Task: estimate the HSE result for Sr2ZrTiO6 (strontium zirconium titanium oxide) [Pmm2] (same cell size and shape as Ba2ZrTiO6).
Answer: calculated min. direct gap 4.292 eV